Within SOGGA, a (10-11) slab of Zn2Co3Nb2 in R-3m, #166 (t_film = 10.7 Å) (remark: doubtful) is found to have an electron work function of 3.6 eV. Within hybrid DFT (HSE06), sodium substituting for potassium (next to 6 Bi and 8 K) in Bi2AuK5 in R-3m, #166 (1/20 substitution) is found to have a length of lattice vector a of 6.048 Å, a cell parameter along the c axis of 29.41 Å, a doped-site bond distance d_avg, averaged over the 14 nearest neighbours of 3.913 Å and a relative change in volume per atom of -0.881 %. The neutral boron interstitial in Cu2Pt7 in P-31m, #162 (calculated in a cell of 27 atoms) was studied in HISS, where its D(E) averaged from about 0.4 eV below to about 0.4 eV above E_F equals 0.549 states/eV per atom. The (010) surface of GaAlSSe2 in Cc (5.7 Å film) was studied in hybrid DFT (HSE06), where its average nearest-neighbour interatomic distance equals 2.259 Å, its film thickness measured between the outermost atomic centers equals 4.175 Å and its separation of the closest pair of atoms equals 2.187 Å.